Computed values

Within HSE06 (relaxed in HSE06), interstitial O in amorphous In-Ga-Zn oxide (In:Ga:Zn = 1:4:1) (at a site where it rests at charge 0 as a peroxide ion, with O bonded to Ga at 1.85 Å, and O bonded to Ga at 1.87 Å, Ga at 2.26 Å) (remark: a learned potential made the glass; not checked against measurements, and a related check on crystals missed; one site in one model; includes a lasting rearrangement of the glass) is found to have an E(0/2−) - E_VBM of 1.46 eV.
a single W interstitial in the interior of a freestanding, 2% biaxially compressed 2H-WSe₂ monolayer was studied in dielectric-dependent range-separated hybrid r2SCAN (remark: the same atoms are lower as another defect; a charge is only barely stable; such values missed their lab check), where its E(2+/1+) - E_VBM equals 0.09 eV, its E_CBM - E(2+/1+) equals 2.58 eV and its CTL (+2/+1) w.r.t. vacuum equals -5.61 eV.
Hf_Mg in B1 magnesia was studied in HSE (remark: spin-orbit coupling matters here, and is left out; less sure for a partly filled d or f shell; the host's gap may be too narrow), where its E(2+/1+) - E_VBM equals 5.53 eV, its E_CBM - E(2+/1+) equals 1.01 eV, its E(1+/0) - E_VBM equals 6.35 eV and its E_CBM - E(1+/0) equals 0.19 eV.
Within r2SCAN+rVV10 + spin-orbit coupling, Br-for-Se substitution in a freestanding monolayer of InSe (remark: depends on the cell's size; such values missed their lab check) is found to have an E(0/1−) - E_VBM of 1.69 eV, an E_CBM - E(0/1−) of 0.36 eV and a CTL (0/-1) w.r.t. vacuum of -4.55 eV.
Within DD-r2SCAN, Ni_B in c-boron nitride (in its lowest form at each charge) (remark: not checked against measurements) is found to have an E(1+/0) - E_VBM of 0.36 eV, a shift per unit pressure of the (+1/0) defect level measured from the valence band edge, E_T − E_V of 3 meV/GPa and a pressure coefficient of the (+1/0) transition level relative to the conduction band, as depth below the CBM of 1 meV/GPa.
Within r²SCAN, Rhᵢ in α-aluminium oxide (net spin 2 μB at charge +1 and 1 μB at charge 0) (remark: this method missed its lab check) is found to have an E(1+/0) - E_VBM of 4.83 eV and an E_CBM - E(1+/0) of 2.32 eV.
Within DD-RSH-CAM, Tiᵢ in 3C-silicon carbide [#216] (remark: a lower state may be missing; less sure for a partly filled d or f shell; this method missed its lab check) is found to have an E(1+/0) - E_VBM of 2.22 eV and an E_CBM - E(1+/0) of 0.22 eV.
Sr_Ga in zinc-blende gallium(III) arsenide [#216] was studied in r2SCAN with HSE06 band edges + a polaron self-interaction correction (remark: spin-orbit coupling matters here, and is left out; may be too deep; this method missed its lab check), where its E(0/1−) - E_VBM equals 0.60 eV and its E_CBM - E(0/1−) equals 0.76 eV.
Nb_W point defect in suspended monolayer 2H-WS₂ was studied in HSE (remark: such values missed their lab check), where its E(0/1−) - E_VBM equals 0.61 eV, its E_CBM - E(0/1−) equals 1.75 eV and its CTL (0/-1) w.r.t. vacuum equals -5.50 eV.
Within DD-RSH-CAM, interstitial Si in In3AlAs4 [P-43m] (an ordered alloy) (remark: a charge may not be stable; a lower state may be missing; the guest may have taken a host atom's site; spin-orbit coupling matters here, and is left out; this method missed its lab check) is found to have an E(4+/2+) - E_VBM of 0.21 eV and an E_CBM - E(4+/2+) of 0.95 eV.
Si_N in Al₇GaN₈ [#8] (an ordered alloy, on the 2a site with 3 Al + 1 Ga neighbours at a mean 1.91 Å) was studied in r2SCAN with HSE06 band edges (remark: may be too deep; the host's gap may be too narrow; this method missed its lab check), where its E(2+/1+) - E_VBM equals 1.49 eV and its E_CBM - E(2+/1+) equals 3.74 eV.
Si_N–O_N in beta-silicon nitride (in its lowest form at each charge) was studied in r²SCAN (remark: not checked against measurements), where its E(1−/2−) - E_VBM equals 3.77 eV, its shift per unit pressure of the (-1/-2) defect level measured from the valence band edge, E_T − E_V equals 0 meV/GPa and its pressure coefficient of the (-1/-2) transition level relative to the conduction band, as depth below the CBM equals 14 meV/GPa.